Computed values

interstitial-type H defect near the boundary of non-crystalline HfO₂ on non-crystalline SiO₂ (0.8 Å inside a-SiO₂ from interface 1, coordinated by 1 O (q = +1) or 1 Hf (q = -1)) was studied in r2SCAN (remark: one site in one model; includes a wider rearrangement of the stack; not converged with the cell's size; the same calculation in HSE06 missed its lab check), where its defect level (+1/-1) above E_V of a-HfO₂ equals 2.83 eV.
Si–O scission by HF₂⁻(aq) in the Si(OH)₃-OGe(OH)₃ cluster representing the oxide of SiGe (3 additional explicit water molecules, 1 M etchant, associative mechanism) was studied in ωB97M-V/SMD//B3LYP-D4 (remark: this method missed its lab check), where its gas-phase electronic component of the free-energy barrier at 25 °C equals -149.8 kJ mol⁻¹, its continuum solvation term of the activation Gibbs energy ΔG‡ at 25 °C equals 106.6 kJ mol⁻¹, its zero-point energy contribution to the Gibbs free energy of activation at 25 °C equals 19.3 kJ mol⁻¹, its thermal enthalpy correction to ΔG‡ (excluding ZPE) at 25 °C equals -8.2 kJ mol⁻¹ and its ΔG‡ − ΔH‡ at 25 °C (entropic term, −TΔS‡) equals 74.7 kJ mol⁻¹.
Within HSE06 ΔSCF on r²SCAN geometries, an In atom (with a share of the trapped electrons; neighbours O at 2.09, 2.18, 2.19 and 2.43 Å; nearest metal Zn at 2.64 Å; 1.78 Å from the defect) at an O vacancy holding one H (charge -1; as H on metal; the missing O was bonded to 2 In, 1 Ga and 1 Zn; nearest metals Zn at 1.8 Å, In at 1.8 Å, Zn at 2.5 Å, In at 2.7 Å and In at 3.5 Å) in amorphous oxide with a metal composition of In:Ga:Zn = 4:1:1 (remark: not checked against measurements; a learned potential made the glass; it may ionize in a larger cell; metals trap two of the electrons, and in HSE06 such forms are almost never as stable as charge +1; without the cell's charged background, about 0.2 eV higher per unit of positive charge) is found to have an In 3d BE shift vs. mean In BE of the defect-free film of -0.60 eV.
the neon–antimony neutral-atom pair in isolation (putative electronic ground state) was studied in scalar-relativistic r²SCAN, where its highest occupied molecular orbital (HOMO) energy at r = 0.5 Å equals -4.66 eV, its highest occupied molecular orbital (HOMO) energy at r = 0.6 Å equals -4.27 eV, its highest occupied molecular orbital (HOMO) energy at r = 0.7 Å equals -4.34 eV, its highest occupied molecular orbital (HOMO) energy at r = 0.8 Å equals -5.23 eV, its highest occupied molecular orbital (HOMO) energy at r = 0.9 Å equals -4.67 eV and its highest occupied molecular orbital (HOMO) energy at r = 1 Å equals -4.15 eV.
Within TASK on r²SCAN geometries, heavily doped SiGe (F-43m) with 3.12% substitution of Si by B ([B] = 7.3×10²⁰ cm⁻³) (non-SOC calculation, ordered alloy host at its undoped r2SCAN lattice constants, periodic neutral impurity array) (remark: not checked against measurements) is found to have an energy of the L-point electron valley measured from the conduction-band edge, without doping of 0.541 eV and a doping-induced shift of the L valley relative to the conduction band edge of -0.034 eV.
the conversion of the SiHOC(CH₃)(CHC(CH₃)(O)) adsorbate to acetylacetonate and SiH adspecies at the Si-terminated (111) face of CoSi₂ (acac: acetylacetonate) was studied in rev-vdW-DF2 (remark: the barrier may be too low, as DFT didn't follow the whole path), where its breaking O-Si bond distance at the TS equals 2.48 Å, its ν_imag of the transition state (magnitude, slab frozen) equals 103 cm⁻¹, its Bader charge on the adsorbate in the transition state (net) equals -1.68 e and its zero-point energy correction to the forward activation energy equals -0.05 eV.
Within r²SCAN molecular dynamics, the aluminum recoil atom in Al₂O₃ (structure: corundum, PKA coordination: 6 O, cell: 190 atoms, temperature: 0 K, recoil angle to a bond axis: ~3° (away from that neighbor), angle from head-on to a bonded neighbor: 14°, angle to c axis: 61°, impact parameter: 0.5 Å (O atom 1.9 Å ahead)) (remark: not checked against measurements) is found to have a stored energy of the relaxed damage for a recoil energy of 29.7 eV of 11.45 eV.
the elementary step Rh(CH₂CHCH₂)₃* → Rh(CH₂CHCH₂)₂* + CH₂CHCH₂* over Rh(111) in the presence of 3.8 preadsorbed NH species per nm² (slab cell with a surface area of 1.57 nm²) was studied in RPBE//rev-vdW-DF2 (remark: any barrier to entering the layer is left out; only an estimate, as no saddle converged), where its E_a,app (from the gas-phase reactant) equals 1.18 eV.
Within r²SCAN+rVV10//PBE0-D3(BJ), the gas-phase reaction cyclo[C(CH3)CH2CH2CH2CH] → cyclo[C(CH3)CH2CH2CHCH] + H (remark: not checked against measurements) is found to have a ΔH_rxn at 298 K of 321.7 kJ mol⁻¹.
gaseous Mn(MeCp)(CO)2 (name: dicarbonyl(methylcyclopentadienyl)manganese) was studied in PBE0-D3(BJ)//ωB97X-D3(BJ) (remark: not checked against measurements; a ground state's spin is unsure), where its ionization energy without geometry relaxation equals 6.82 eV, its electron affinity (vertical) equals 0.93 eV and its EA (adiabatic) equals 1.28 eV.
The complex formed by carbon on the oxygen site and nitrogen on the oxygen site in baddeleyite-type HfO₂ (charge 0, spin 1/2, on the O site with 4 Hf at a mean 2.20 Å and the O site with 3 Hf at a mean 2.08 Å, about C1 symmetry, nucleus: O with 3 Hf at 2.02 to 2.14 Å, 3.1 Å from the atom with the most spin) was studied in HSE06 (remark: this charge is never the stable one), where its smallest-magnitude principal value of the ¹⁷O hyperfine tensor equals -2.21 MHz, its oxygen-17 hyperfine interaction tensor eigenvalue with the middle absolute value equals -2.43 MHz, its ¹⁷O A-tensor eigenvalue of largest magnitude equals -7.64 MHz and its core-polarisation term of the isotropic ¹⁷O HFCC equals 1.30 MHz.
Within PBE0-D3(BJ)/SMD//B3LYP-D4, the aqueous cleavage of the Si-F bond of Si(OH)3-F by water (helped by NH3) (3 further explicit waters, etchant at 1 mol/L, associative path) (remark: this method missed its lab check) is found to have a Gibbs free energy of the product complex relative to the separated reactants at 25 °C of -9.0 kJ mol⁻¹.
Within r2SCAN, a Zn atom (neighbours O at 1.86, 1.90 and 2.00 Å; nearest metal Ga at 3.03 Å; 2.63 Å from the defect) at interstitial H (charge +1; as a hydroxyl; nearest metals Zn at 2.4 Å, Zn at 2.6 Å, In at 2.7 Å, Ga at 3.0 Å and In at 3.0 Å) in a-InGaZnO₄ (cooling rate 270 K/ps) (remark: such values missed their lab check; a learned potential made the glass; includes a lasting rearrangement of the glass) is found to have a ⁶⁷Zn quadrupolar coupling constant C_Q of 47.4 MHz and a quadrupolar asymmetry parameter η_Q of 0.57.
the surface reaction AlH₂I_ads → AlHI_ads + H_ads on single-crystal Cu(111) was studied in optB88-vdW//rev-vdW-DF2 (remark: this method puts whole depositions too far uphill; an adsorbate has partly split), where its reaction energy relative to isolated adsorbed species, without coadsorbate interactions equals -0.05 eV.
Within rev-vdW-DF2, an antiparallel bilayer of ZrSe2 in AbC AcB stacking (sites lettered from the bottom, anions in capitals, doped by two symmetric gates, carriers at 300 K, atoms held fixed) (remark: not checked against measurements) is found to have a fraction of carriers in layer 1 from the bottom at a hole density of 3×10¹³ cm⁻² of 0.58, a fraction of carriers in layer 2 from the bottom at a hole density of 3×10¹³ cm⁻² of 0.42, a fraction of carriers in layer 1 from the bottom at a hole density of 1×10¹³ cm⁻² of 0.67, a fraction of carriers in layer 2 from the bottom at a hole density of 1×10¹³ cm⁻² of 0.33, a fraction of carriers in layer 1 from the bottom at a hole density of 0.3×10¹³ cm⁻² of 0.75 and a fraction of carriers in layer 2 from the bottom at a hole density of 0.3×10¹³ cm⁻² of 0.25.
Within rev-vdW-DF2, the band of the symmetric C-H stretch of CH3 bonded to Si (3 modes per cell) at the reacting site after the step O-H* + SiMe3(NMe2) → O-SiMe3* + HNMe2 on hydroxylated (1̄11)-oriented monoclinic ZrO₂ surface with 4.5 × 10¹⁴ bridging OH/cm² (1.3 nm² per periodic cell) (remark: such values missed their lab check in r2SCAN+rVV10; the product may have lower forms) is found to have an intensity-weighted average harmonic wavenumber of 2924 cm⁻¹.
the third intermediate in the aqueous cleavage of the Si-O bond of SiH2(OH)-OSiH3 (a cluster model of hydrogen silsesquioxane) by HF with H3O⁺ (3 further explicit waters, etchant at 1 mol/L, its parts already together, associative path; at this point: adduct) was studied in ωB97M-V/SMD//B3LYP-D4, where its Wiberg bond order (WBO) of the silicon–oxygen bond to the leaving group equals 0.29, its IAO partial charge of the central Si equals 1.43 e, its IAO charge on the leaving O equals -0.85 e and its Wiberg bond index of the newly formed Si–F bond equals 0.53.
the silicon–sulfur neutral-atom pair in isolation (lowest state found, E(AB) − E(A) − E(B)) was studied in scalar-relativistic LDA (remark: not checked against measurements), where its potential energy of interaction with the atoms 1.5 Å apart equals -1.550 eV and its potential energy of interaction with the atoms 1.6 Å apart equals -4.478 eV.
wurtzite GaN containing 8.33 at.% erbium relative to total cations (no applied stress, one SQS realization with cell contents Ga₄₄Er₄N₄₈) was studied in r2SCAN (remark: the same calculation in r2SCAN+rVV10 missed its lab check), where its ε_∞,⊥ equals 5.56 and its electronic dielectric constant along [0001] equals 5.71.
An O atom (neighbours Zn at 2.10 Å (which has 6 O), In at 2.11 Å (6 O), In at 2.20 Å (5 O), In at 2.28 Å (6 O)) in amorphous oxide with a metal composition of In:Ga:Zn = 2:1:2 (defect-free, melt-quenched sample 4, broadened by 1 eV, energy scale aligned to the experimental peak of ZnO) was studied in r²SCAN with half a core hole (remark: such values missed their lab check; a learned potential made the glass), where its O K-edge NEXAFS peak position (5th of 5) equals 545.9 eV.
Within PBEsol on HSE06 geometries, the hydrogen interstitial in cubic BN (charge 0, spin 1/2, about C3v symmetry, nucleus: B with 4 N at 1.54 to 1.57 Å, 2.23 Å from the atom with the most spin, mean of 3 alike) is found to have an isotropic ¹¹B hyperfine coupling constant of 13.9 MHz, a ¹¹B anisotropic hyperfine constant b (A∥ = a + 2b) of -1.00 MHz, a ¹¹B quadrupolar coupling constant C_Q of -0.22 MHz and a local spin population from Voronoi analysis of 0.023 electrons.
Within r²SCAN+rVV10, wurtzite GaN with Y on 8.33% of the cation sites ((0001) film at +2% biaxial strain, one quasi-random Ga44Y4N48 cell, single domain) (remark: not checked against measurements) is found to have a C11 of 294 GPa, a C12 of 111 GPa, a C13 of 98 GPa, a C33 of 303 GPa and a C44 of 91 GPa.
the gas-phase dissociation Ta(NtBu)(NEt2)⁺ (rearranged) → Ta(NEt2)⁺ (rearranged) + NtBu was studied in ωB97M-V//ωB97X-D3(BJ) (remark: not checked against measurements; a ground state's spin is unsure), where its reaction energy for dissociation at 0 K equals 6.44 eV.
the reaction SiClN(CH3)2* → N(CH3)2* + SiCl* on Si-terminated NiSi2(111) was studied in rev-vdW-DF2 (remark: this method missed its lab check), where its transition-state energy relative to the adsorbed reactant equals 0.41 eV.
Within rev-vdW-DF2, the band of the symmetric C-H stretch of CH2 bonded to C and N (the higher in wavenumber of 2 such; one mode per cell) at the reacting site after the step O-H* + Hf(NEtMe)4 → O-Hf(NEtMe)3* + HNEtMe on (2×1)-reconstructed Si(100) surface with each dimer capped by one OH and one H and all OH on the same side of the row (1.2 nm² per periodic cell) (remark: the product may have lower forms) is found to have a harmonic frequency ω of 2876 cm⁻¹.
Cl on O's site in amorphous Ga-Zn oxide (Ga:Zn = 1:5) (at an O site originally bonded to Ga at 1.84 Å, Zn at 1.96 Å, Zn at 2.06 Å, Zn at 2.15 Å) was studied in HSE06 (relaxed in HSE06) (remark: a learned potential made the glass; not checked against measurements; one site in one model), where its reaction energy ΔE for V_O (charge 0) + ½Cl₂ → filled site (charge +1) with E_F at the conduction band minimum (negative if favourable) equals -1.46 eV and its reaction energy ΔE for V_O (charge +2) + ½Cl₂ → filled site (charge +1) with E_F at the conduction band minimum (negative if favourable) equals -3.21 eV.
Within r²SCAN+rVV10//rev-vdW-DF2, the reaction Rh(C2H4)2(Cp)* → Rh(C2H4)(Cp)* + C2H4* on Al/Rh-terminated RhAl(110) (remark: this method puts whole depositions too far uphill) is found to have a reaction energy relative to isolated adsorbed species, without coadsorbate interactions of -1.73 eV.
Ir(211) with adsorbed CH₃CH₂CH₂CH₂ was studied in rev-vdW-DF2 (remark: this method missed its lab check), where its ΔE_f [CH₄(g)/H₂(g) reference] equals 1.39 eV.
Within transition-state theory with Eckart tunneling on ωB97M-V//ωB97X-D3(BJ), the gas-phase reaction SiCl3(CH2CH2CH3) + Si(OOH)(OSiH3)3 → Si(OSiH3)3(OOSiCl2(CH2CH2CH3)) + HCl (second reactant: a molecular model of a hydroperoxide; surface modeled: silica) (remark: not checked against measurements) is found to have a log10(k_∞/cm³ molecule⁻¹ s⁻¹) at 100 °C of -29.2, a log10(k_∞/cm³ molecule⁻¹ s⁻¹) at 200 °C of -26.8, a log10(k_∞/cm³ molecule⁻¹ s⁻¹) at 300 °C of -25.2 and a log10(k_∞/cm³ molecule⁻¹ s⁻¹) at 400 °C of -24.0.
Within r²SCAN+rVV10//rev-vdW-DF2, the reaction Pt(CH3)3(Cp)* → Pt(cyclo[CCHCHCHCH])(CH3)3* + H* on Si-terminated PtSi(011) (axes b < a < c) (remark: this method puts whole depositions too far uphill) is found to have a reaction energy relative to isolated adsorbed species, without coadsorbate interactions of -1.93 eV.
La-doped polar orthorhombic HfO₂ (Pca2₁) with La on 6.25% of cation sites and charge-compensating vacancies on 1.56% of O sites ((111) layer strained biaxially by +2%, random alloy modelled by a single Hf₃₀La₂O₆₃ SQS, no domain walls, long axis as 1 and polarization direction as 3, fluorite taken as the nonpolar reference) was studied in r2SCAN (remark: not checked against measurements), where its d33,f along the film normal equals -2.01 pm/V.
A Zn atom (bonded to 4 O at 1.91 to 2.00 Å) in amorphous oxide with a metal composition of In:Ga:Zn = 2:1:3 (non-defective cell, melt-quench realization 1) was studied in r2SCAN (remark: such values missed their lab check; a learned potential made the glass), where its ⁶⁷Zn quadrupolar coupling constant C_Q equals -10.0 MHz and its quadrupolar asymmetry parameter η_Q equals 0.79.